DFT results

- Ta₃Sr₂TlO₁₁ in P6₃/m, no. 176: hybrid DFT (HSE06) volume 12.7 Å³ per atom
- K₄TeI₂ in P4₁22, no. 91: r2SCAN+rVV10 volume 54.2 Å³ per atom